Calculated properties

the reaction Hf(CH3O)(MeCp)(CH3)* → Hf(CH3O)(CH3)* + (MeCp)* on Hf/N-terminated HfN(100); harmonic transition-state theory on rev-vdW-DF2 (remark: this method missed its lab check on barriers); log10 of the forward rate constant in s⁻¹ (200 °C): -3.0; log10 of the forward rate constant in s⁻¹ (300 °C): -0.3; log10 of the forward rate constant in s⁻¹ (400 °C): 1.6; log10 of the backward rate constant in s⁻¹ (300 °C, per site at unit coverages): 4.0
splitting of surface-bound SiH3Cl into adsorbed SiH2Cl and one hydrogen adatom on the silicon-terminated (112) face of tetragonal WSi2 precovered with 6.4 bromine atoms per square nanometer, 1.24 nm² surface supercell; harmonic transition-state theory on RPBE//rev-vdW-DF2 (remark: the surface itself rearranges; the layer has a lower arrangement that the search missed; the layer rearranges into a higher form than its reference, and a lower one may exist; the reactant is unbound in this method, so this means little); log10 of the forward rate constant in s⁻¹ (200 °C): -7.1; log10 of the forward rate constant in s⁻¹ (300 °C): -3.7; log10 of the forward rate constant in s⁻¹ (400 °C): -1.4
reaction AlH3(N(CH3)3)* → AlH2(N(CH3)3)* + H* on Al-terminated Al3Ta(110) precovered with 17.9 Ta per nm², 1.4 nm² surface supercell; harmonic transition-state theory on optB88-vdW//rev-vdW-DF2 (remark: the same calculation in rev-vdW-DF2 missed its lab check on clean surfaces' barriers; a bond is so stretched that an adsorbate may be little more than its pieces; an adsorbed state may be short-lived; it may split as it lands; no saddle, as the path falls straight to the products; may be too fast, as any rise to the separated fragments isn't counted); log10 of the forward rate constant in s⁻¹ (200 °C): 11.7; log10 of the forward rate constant in s⁻¹ (300 °C): 11.9; log10 of the forward rate constant in s⁻¹ (400 °C): 12.1
reaction AlH3(N(CH3)3)* → AlH2(N(CH3)3)* + H* on Al-terminated RuAl(100) precovered with 2.5 Me-amd per nm², 1.61 nm² cell, Me-amd: N,N'-dimethylacetamidinate; harmonic transition-state theory on RPBE//rev-vdW-DF2 (remark: may be too fast, as any rise to the separated fragments isn't counted); log10 of the forward rate constant in s⁻¹ (200 °C): 4.4; log10 of the forward rate constant in s⁻¹ (300 °C): 5.9; log10 of the forward rate constant in s⁻¹ (400 °C): 7.0